Calculated properties

CaCrF5 (space group C2/c) by r²SCANh => formation energy -3.66 eV per atom
C$_{11}$H$_{15}$BF$_{2}$ (space group P$\bar{1}$), (11$\bar{1}$) facet by r²SCAN+rVV10 => surface energy 0.16 J/m²
TiMnSn4 (space group P6222) by r2SCAN meta-GGA => density 7.33 g/cm³, energy above competing phases 36 meV/atom, cohesive energy 3.60 eV/atom, states at Fermi level 0.43 per eV per atom
Cu$_{2}$BeSiS$_{4}$ (space group I$\bar{4}$2m) by r2SCAN meta-GGA => volume 16.6 Å³ per atom